{"formula": "MnVSn2Se8", "sg": "#2", "xc": "rVV10", "remark": "not the ground state; doubtful: it relaxed to a cell whose proportions differ from the given one's by over 8%", "ΔE_mix vs. C2/m MnSnSe4 and C2/m VSnSe4 [meV per atom]": 6.103, "isotropic Poisson ratio (VRH)": 0.322}